Compound & Symmetry & Method & Excess of the least direct gap over the band gap by DD-r2SCANH [eV] \\
\hline
Na$_3$AuS$_2$ & R$\bar{3}$c & DD-r²SCANH with spin-orbit coupling & 0.37 \\
CsTaB$_2$O$_6$ & Cm & DD-r²SCANH with spin-orbit coupling & 0.44 \\
KCd(CO$_3$)F & P$\bar{6}$m2 & DD-r²SCANH with spin-orbit coupling & 0.00 \\
LiGe$_2$S & P$\bar{3}$m1 & DD-r²SCANH with spin-orbit coupling & 0.00 \\
orthorhombic PbHfO$_3$ & Pbam & DD-r²SCANH with spin-orbit coupling & 0.00 \\
Li3NbS4 & I-42m & DD-r²SCANH with spin-orbit coupling & 0.18 \\
Ba(ClO2)2 & C2/m & DD-r²SCANH with spin-orbit coupling & 0.03 \\
Na$_2$TaVO$_6$ & R3 & DD-r²SCANH with spin-orbit coupling & 0.03 \\
MgTeO4 & P2/c & DD-r²SCANH with spin-orbit coupling & 0.11 \\
NaGeBr3 & R3c & DD-r²SCANH with spin-orbit coupling & 0.00 \\
Hg$_2$AsCl & Pmma & DD-r²SCANH with spin-orbit coupling & 0.00 \\
defect chalcopyrite CdAl$_2$Te$_4$ & - & DD-r²SCANH with spin-orbit coupling & 0.00 \\
LiBi(CO$_3$)$_2$ & Pmc2$_1$ & DD-r²SCANH with spin-orbit coupling & 0.14 \\
RbAgO & I4/mmm & DD-r²SCANH with spin-orbit coupling & 0.00 \\
double perovskite Ca$_2$MgWO$_6$ & - & DD-r²SCANH with spin-orbit coupling & 0.05 \\
LiAgAs$_2$Te$_4$ & C2/m & DD-r²SCANH with spin-orbit coupling & 0.07 \\
Li$_2$Ba$_2$CeO$_5$ & C2/m & DD-r²SCANH with spin-orbit coupling & 0.01 \\
AgAlS$_2$ & P$\bar{4}$m2 & DD-r²SCANH with spin-orbit coupling & 0.00 \\
LiBeAs & P4/nmm & DD-r²SCANH with spin-orbit coupling & 0.34 \\
BaHgO$_2$ & R$\bar{3}$m & DD-r²SCANH with spin-orbit coupling & 0.00 \\
BiPaO$_4$ & I4$_1$/amd & DD-r²SCANH with spin-orbit coupling & 0.13 \\
AlRhO$_3$ & R$\bar{3}$ & DD-r²SCANH with spin-orbit coupling & 0.04 \\
Ba$_2$RuH$_6$ & Fm$\bar{3}$m & DD-r²SCANH with spin-orbit coupling & 0.23 \\
LiHgAs2O6 & R-3 & DD-r²SCANH with spin-orbit coupling & 0.43 \\
Cs2CuNbTe4 & Fddd & DD-r²SCANH with spin-orbit coupling & 0.22 \\
LiInS2 & P-4m2 & DD-r²SCANH with spin-orbit coupling & 0.00 \\
Th$_2$PON & Amm2 & DD-r²SCANH with spin-orbit coupling & 0.00 \\
NbSeBr & R3m & DD-r²SCANH with spin-orbit coupling & 0.47 \\
CsRbRe2O8 & I-4 & DD-r²SCANH with spin-orbit coupling & 0.00 \\
RbCaSb & P4/nmm & DD-r²SCANH with spin-orbit coupling & 0.05 \\
ZnIn2Se4 & I-4 & DD-r²SCANH with spin-orbit coupling & 0.00 \\
LiMg$_2$InS$_4$ & P2/m & DD-r²SCANH with spin-orbit coupling & 0.20 \\